Computed values

yttrium nickel telluride (Y₂Ni₂Te) [P6̄m2] / r²SCAN+rVV10 / cell volume per atom 22 Å³/atom
BSi₂P [I4̄2d], (1 1 0) face, 8.8 Å thin film / HSE06 (remark: doubtful: the k-mesh, or the interpolation on it, may be too coarse) / calculated energy band gap 0.0 eV
LaO2 [Amm2], (010) surface, 7.4 Å film / LDA / valence band maximum below the vacuum level 4.2 eV
tungsten titanium oxide (WTiO₄) [Pmc2₁], (1 1 0) face, 3.6 Å thin film / HSE06 / calculated energy band gap 1.4 eV
AlIrCo4 [F-43m] / PBEsol / net spin moment 1.1 μB/atom
calcium lanthanum gold germanide (CaLaAuGe) [F4̄3m], neutral Ge self-interstitial (Geᵢ), vs. pure elements, 32 atoms/cell / HSE06 (remark: doubtful: it includes the strain energy of another functional's geometry) / formation energy E_f 1.8 eV
SnSi₆C [P3m1], neutral Si vacancy (VSi) (site 2 of 6), supercell of 32 atoms / LDA / electronic DOS in a window of about ±0.4 eV centered on the Fermi energy 0.211 states/eV per atom
manganese tin indium sulfide (MnSnIn₄S₈) [R3m], neutral S self-interstitial (Sᵢ), supercell of 28 atoms / PBEsol+DMFT (remark: not the ground state) / largest long-lived d-shell local moment in the paramagnetic state 2.534 μB / maximum short-time (τ = 0) d-shell moment 2.882 μB
Ti-Cr-Ru compound Ti₃CrRu₄ [P4/mmm], (1 1 0) face, 6.4 Å thin film / r2SCAN / work function φ 4.6 eV
vanadium selenide (VSe₅) [Cmcm] / MS-B86bl (remark: doubtful: it includes the strain energy of another functional's geometry) / heat of formation -0.3 eV per atom
ordered Hf₀.₅Zr₁.₅N₂O [Amm2] / MACE-MPA-0 (machine-learned potential) / cell volume per atom 18 Å³/atom
Au-Zn compound Au₇Zn [Fm3̄m] / LDA / electronic DOS in a window of about ±0.4 eV centered on the Fermi energy 0.317 states/eV per atom